Calculated properties

intermediate in the aqueous cleavage of the Si-Si bond of SiH2-SiH2 in the ring SiH2(SiH2)3 (a cluster model of amorphous silicon) by OH⁻, 3 further explicit waters, etchant at 1 mol/L, direct path with no adduct; at this point: with the bond broken and a new group on the center by B3LYP-D4/C-PCM -> Si–Si distance to the leaving group 4.213 angstrom, internuclear separation R(Si–O) of the new bond 1.669 angstrom, ∠(new ligand–central atom–leaving group) 88 °
gas-phase reaction ScCl2 → ScCl + Cl by ωB97M(2)//PBE0-D3(BJ) (remark: not checked against measurements; a ground state's spin is unsure) -> bond dissociation enthalpy at 298 K 493.0 kJ mol⁻¹
non-crystalline In–Ga–Zn oxide with [In]:[Ga]:[Zn] = 2:2:1, Zn atom (bonded to 4 O at 1.93 to 2.15 Å), defect-free quenched configuration #7 by r2SCAN (remark: such values missed their lab check; a learned potential made the glass) -> ⁶⁷Zn quadrupolar coupling constant C_Q 23.2 MHz, EFG asymmetry parameter η 0.60
non-crystalline InGaZnO4 with 6.9 surface OH groups per square nanometer, reaction [C4H9S]* + HfCl4 → Cl* + [C4H9S]HfCl3 at a full inhibitor layer of butanethiol (bound by BuSH + OH* → C4H9S* + H2O; 5.2 per nm²), less one molecule per cell,, in-plane cell area 1.16 nm², pressure of the gas 10 Pa by transition-state theory on HSE06-D3(BJ)//r²SCAN+rVV10 (remark: not checked against measurements; from a constrained structure, not a true saddle; in the adsorbed product the ligand only bridges to the surface; one patch of a glass that a learned potential made; the products lie above the transition state; the slab has a lower form; the top may be a constrained point on the way into the layer; with estimated vibrations) -> log10(r_net / s⁻¹) per site at 150 °C, competing reactions neglected -1.1, log10(r_net / s⁻¹) per site at 250 °C, competing reactions neglected 0.3, log10(r_net / s⁻¹) per site at 350 °C, competing reactions neglected 0.5
4H-SiC(11-20) with H on all other sites, reaction CH3* + H* → CH4(g) (recombinative desorption) at two bonded surface atoms (Si-CH3 and C-H), 1.07 nm² supercell by transition-state theory on rev-vdW-DF2//r²SCAN+rVV10 (remark: r2SCAN+rVV10 missed its lab check on barriers) -> log10 k (k in s⁻¹) at 1100 °C 1.7, log10 k (k in s⁻¹) at 1350 °C 3.6, log10 k (k in s⁻¹) at 1600 °C 5.0
F-exchanged hydroxylated wurtzite ZnO(0001) (initially 5.6 bridging OH per nm², 0.9 OH per nm² converted to F), reaction OH(surface) + HF(g) → F(surface) + H2O(g), 1.08 nm² supercell by RPBE//r²SCAN+rVV10 (remark: not checked against measurements; the polar slab has an unscreened field) -> coverage-averaged reaction energy, 0 → this coverage -0.45 eV
non-crystalline SiO2 with 1 mol of OH per 6 mol of Si (simulation cell Si36O75H6), one Xe atom, deepest energy well in a single cell, centered 3.43 Å from the closest atom of the undisturbed matrix, with a closest contact of 3.50 Å between Xe and O by r²SCAN on r²SCAN+rVV10 geometries (remark: not checked against measurements; the glass is a bond-switching model) -> E_sol (vs. free gas, < 0 if bound) -0.08 eV
carbon (space group Fd-3m, #227), P in an interstitial position (P_i) by DD-RSH-CAM (remark: a lower state may be missing; this method missed its lab check on levels) -> zero-phonon transition energy for electron capture by the q = +1 defect 3.79 eV, lattice relaxation energy for electron capture by the +1 charge state 0.17 eV, avg. phonon energy (e⁻ capture at q = +1) 133 meV, lower bound to the Huang-Rhys S factor for electron capture at a centre in charge state +1 1.3, classical activation energy for non-radiative electron capture by a centre of charge +1 19.53 eV, peak emission energy Eem for electron capture at charge +1 (if radiative) 3.63 eV
removal of one nitrogen atom from an isolated C2N2 molecule to leave NCC, parent molecule: cyanogen by ωB97M-V//ωB97X-D3(BJ) (remark: not checked against measurements) -> 0 K bond dissociation energy 8.63 eV
gas-phase reaction AlH2Ph → AlH + C6H6 by transition-state theory on r²SCAN-D4//PBE0-D3(BJ) (remark: not checked against measurements) -> log10 of the high-pressure-limit unimolecular rate constant k∞ in s⁻¹ at 200 °C -16.4, log10 of the high-pressure-limit unimolecular rate constant k∞ in s⁻¹ at 300 °C -11.1, log10 of the high-pressure-limit unimolecular rate constant k∞ in s⁻¹ at 400 °C -7.4
interstitial oxygen in amorphous gallium zinc oxide (Ga:Zn = 1:5), site that forms a peroxide in charge state 0, with O–Zn bond lengths of 1.93 and 2.08 Å for one O and 1.94 and 1.98 Å for the other, EF at the CBM, referenced to ½O2 by HSE06 (relaxed in HSE06) (remark: a learned potential made the glass; not checked against measurements, and a related check on crystals missed; one site in one model; includes a lasting rearrangement of the glass) -> formation energy of the defect in the -2 charge state -1.56 eV
ruthenium aluminide (space group Pm-3m, #221), phosphorus trapped by the aluminum vacancy, P coordinated by 8 Ru and 6 Al by r2SCAN -> QTAIM atomic charge q(P) -0.24 e, volume of the P atom's Bader basin 12.3 Å3
glassy HfF4, reaction Hf* + F* + CH3OH(g) → Hf(OCH3)* + HF(g) at a top Hf atom (originally bonded to 6 F), 1.39 nm² supercell by HSE06-D3(BJ)//r²SCAN+rVV10 (remark: not checked against measurements; one site of one small amorphous model) -> reaction energy ΔE for taking up the ligand -0.03 eV
clean (0001) facet of Ru, reaction HCOOH → O2CH* + H* (by O-H scission), surface cell area 1.01 nm² by r²SCAN+rVV10 (remark: not checked against measurements) -> energy of the adsorbed products relative to the separated reactants -2.14 eV
Mo(110) with adsorbed CH4 by rev-vdW-DF2 -> adsorption-induced change in zero-point energy 0.01 eV, net QTAIM charge on the adsorbate -0.04 e, Δφ on adsorption at 1.12 nm² per adsorbate -0.13 eV, highest harmonic vibrational frequency of the adsorbate 3056 cm-1
monoclinic Hf0.5Zr0.5O2 (P21/c) alloyed with Si at 6.25% of the metal sites, unstressed, disorder represented by a single Hf15Zr15Si2O64 quasirandom cell by PBEsol (remark: not checked against measurements) -> shortest axis of the pseudocubic unit cell 5.117 angstrom, median of the three pseudocubic lattice parameters 5.121 angstrom, largest pseudocubic lattice parameter 5.330 angstrom
Rh(111) with one atom added on the surface, reaction Rh* + Hhfac(g) → Rh(hfac)(g) + 0.5 H2(g) at the added Rh atom (originally bonded to 3 Rh), 1.55 nm² supercell by r²SCAN+rVV10 (remark: not checked against measurements; a structure isn't fully relaxed; another spin state is close in energy; r2SCAN+rVV10's magnetism here may be an artefact) -> overall ΔE per removed atom 2.42 eV
non-crystalline Al2O3 with 7.2 surface OH groups per square nanometer, reaction C4H11Si* + H* → C4H10 + H2Si* at a full inhibitor layer of butylsilane (bound by SiH3(nBu) + H* → SiC4H11* + H2; 2.7 per nm²), surface cell area 1.11 nm² by transition-state theory on optB88-vdW//r²SCAN+rVV10 (remark: r2SCAN+rVV10 missed its lab check on layers' densities and losses; one patch of a glass that a learned potential made; the slab has a lower form; with estimated vibrations) -> common logarithm of the forward-reaction rate coefficient in s⁻¹ at 250 °C -2.8
PdSi (space group Pnma), jump of one host Si atom into a neighboring Si vacancy, 3.54 Å jump with fractional vector -0.5, 0, 0.36 by LAK + a wind-force scattering model (remark: the same calculation in r2SCAN missed its lab check; its sign is often wrong in transition metals) -> electromigration wind-force coefficient K, Z*_wind × ρ, with j parallel to the jump vector (negative = force in the direction of electron flow) -125 uOhm cm
methylated amorphous SiO2 (a model of SiOCH), with 2.8 Si-CH3 and 1.4 OH per nm², reaction C-H* + RuO4 → C-(RuO4·H)* at a full inhibitor layer of butylphosphonic acid (bound by BuPO3H2 + OH* → PC4H10O3* + H2O; 0.7 per nm²), 1.45 nm² cell, gas at 10 Pa by transition-state theory on ωB97M-V//r²SCAN+rVV10 (remark: not checked against measurements; its electronic state is in doubt; one patch of a glass that a learned potential made; the slab may have a lower form; with estimated vibrations) -> log k (base 10, k in s⁻¹) for the surface reaction from the adsorbed state at 250 °C 0.3
gaseous W(CO)(N2), name: carbonyl(dinitrogen)tungsten by ωB97M-V//ωB97X-D3(BJ) (remark: not checked against measurements; a ground state's spin is unsure; spin-contaminated) -> AEA 1.49 eV
amorphous-Al2O3/SnO(001) stack, Al atom (bonded to 4 O at 1.71 to 1.93 Å; 2.0 Å into the amorphous Al2O3 from the interface) in a stack by HSE06 on HSE06+D3(BJ) geometries (remark: one small model of the interface) -> IAO partial charge on Al in the ground state 1.33 e
copper (space group Fm-3m, #225), substitutional Ge (Ge_Cu) by PBEsol (remark: this method missed its lab check) -> ΔE^f (hydrostatic, ΔV/V0 = -1.5%) 57 meV, ΔE^f (hydrostatic, ΔV/V0 = +1.5%) -55 meV, strain-induced change in formation energy, (111) biaxial strain of -2% 81 meV, strain-induced change in formation energy, (111) biaxial strain of +2% -107 meV, ΔEf at -1% strain under uniaxial stress along [100] 2 meV, ΔEf at +1% strain under uniaxial stress along [100] -10 meV
zinc-blende InP (space group F-43m), Bi on In's site, neutral, 1e20 defects/cm³ by HSE06 (partly with r²SCAN force constants) + T-matrix and Boltzmann transport (remark: the same calculation in r2SCAN missed its lab check; from a small supercell, whose images affect the defect strongly) -> κL (300 K, boundary MFP 20 nm) 3.66 W/mK, κL (300 K, boundary MFP 100 nm) 7.51 W/mK, κL (300 K, boundary MFP 1000 nm) 13.1 W/mK